Simulation summary

Within SevenNet-0 (machine-learned potential), neutral interstitial phosphorus (Pᵢ) in AlB₃P₄ (P-43m) (32-atom simulation cell, with respect to the elemental phases) is found to have a formation energy of 2.15 eV.
Within PBEsol+D3(BJ), a (001)-oriented surface of ordered Mg₀.₈Zn₀.₂O (Immm) (t_film = 14.8 Å) is found to have an ionization potential of 4.30 eV.
Within DFT-LDA, a gallium-for-cobalt substitution (Ga_Co) in V₃Co (Pm-3n) (12.5% Ga doping) is found to have a density of states within about 0.4 eV of the Fermi level of 1.043 states/eV per atom.
Within r²SCAN, a (001)-oriented surface of W₃Ge₂Si₄ (C2/m) (t_film = 13.7 Å) is found to have a density of states within about 0.2 eV of the Fermi level of 0.466 states/eV per atom.